First-principles data

Crystal  Case  Functional  Remark  Electric quadrupole coupling constant C_Q of the O-17 nucleus [MHz]  Asymmetry parameter η of the electric field gradient tensor
reduced-density amorphous InGaZnO4 (ρ = 5.53 g cm⁻³)  O atom (bonded to 1 Ga and 3 Zn at 1.87 to 2.07 Å), sample 7, generated by quenching, no defect introduced  r²SCAN  such values missed their lab check; a learned potential made the glass  -2.93  0.34